We ran r²SCAN on AgZrO3 (P-1, #2) and found that its largest local moment is 0.40 μB and its saturation magnetic polarisation J_s is 0.00 T. When YCuNiS4 (Pc, #7) is calculated with r²SCAN+rVV10, the magnetic moment per atom is 0.0 μB per atom. When Co2ZnGe (P-6m2) is calculated with r²SCAN, the bulk modulus is 151 GPa. When La2SbO5 (P21/c) is calculated with r²SCAN+rVV10, the calculated VBM–CBM gap is 3.5 eV. We ran r²SCAN on InGaTiO5 (Pnma, #62) and found that its volume per atom is 11 Å³/atom. We ran r²SCAN+rVV10 on Mg4Fe9Cu2Cd3Al10 (Pmmm, #47) and found that its shear modulus G is 52 GPa and its modulus of elasticity is 131 GPa. We ran r²SCAN on Nb2Mn (P42/mnm, #136) and found that its volume per atom is 17 Å³/atom. When SrO2 (I4/m, #87) is calculated with DD-RSH-CAM with spin-orbit coupling, the calculated VBM–CBM gap is 7.7 eV. We ran r²SCAN on the (211) surface plane of TaMnCo2 (Fm-3m, #225) and found that its surface formation energy is 3.0 J m⁻². We ran r²SCAN on CaBe5P4 (R3m, #160) and found that its volume per atom is 15 Å³/atom. We ran r²SCAN on Li3Ti3SbTe4 (R3m, #160) and found that its bulk modulus is 43 GPa. We ran r²SCAN+rVV10 on BiGaO2(CO3) (Pbcm, #57) and found that its volume per atom is 12 Å³/atom. We ran r²SCAN on TaCrMnC2P (P63mc, #186) and found that its magnetic moment per atom is 0.8 μB per atom. We ran HSE on BiRhO3 (Pnma, #62) and found that its calculated E_g^dir is 1.98 eV. When BeSi3O (P1) is calculated with r²SCAN, the volume per atom is 15 Å³/atom. When TiIn (P4/mmm) is calculated with r²SCAN, the magnetic moment per atom is 0.0 μB per atom. When ZnMnGeO4 (Pnma, #62) is calculated with r²SCAN+U+rVV10, the formation energy per atom is -1.9 eV atom⁻¹. When Bi4TeS5 (P21/m, #11) is calculated with r²SCAN+rVV10, the calculated VBM–CBM gap is 1.3 eV. We ran r²SCAN on WSi3 (Pbcm, #57) and found that its magnetic moment per atom is 0.0 μB per atom. We ran r²SCAN+rVV10 on Fr5Sr3PtBi3 (Pmn21, #31) and found that its formation energy per atom is -0.7 eV atom⁻¹. When TlAgHgTe2 (Pnma, #62) is calculated with r²SCAN+rVV10, the magnetic moment per atom is 0.0 μB per atom. We ran r²SCAN on LaCo2Cu3 (P6/mmm, #191) and found that its magnetic moment per atom is 0.0 μB per atom. When MnTiN (P4/nmm, #129) is calculated with r²SCAN, the largest local moment is 3.84 μB, the saturation magnetic polarisation J_s is 0.00 T, the magnitude of the spin polarization at the Fermi level is 0.00 % and the min(E_non-FM) − E_FM is -213 meV per magnetic atom. We ran r²SCAN+rVV10 on Mn2TeCl2 (Ibam, #72) and found that its volume per atom is 28 Å³/atom.